First-principles data

Sr2PbB3P3O15 (space group No. 5) by PBEsol => enthalpy of mixing ΔH_mix from the P3221 end members PbBPO5 and SrBPO5 0.087 meV/atom